Calculated properties

clean Ni(111), ordered monolayer of the amine C10H6F17N (R-NH2 → RNH2*, R = 1H,1H,2H,2H-perfluorodecyl), areal density 2.4 nm⁻², 1-molecule supercell | r2SCAN+rVV10 on rev-vdW-DF2 geometries (remark: not checked against measurements; uncertain by about 0.2 μB) | coating-induced spin moment change of the ferromagnetic slab -0.3 μB per molecule
bare Co(0001), ordered monolayer of the alcohol C12H26O (R-OH → RO* + ½ H2, R = dodecyl), 3.81 molecules per nm², 1 per cell | rev-vdW-DF2 (remark: not checked against measurements; uncertain by about 0.2 μB) | coating-induced spin moment change of the ferromagnetic slab 0.0 μB per molecule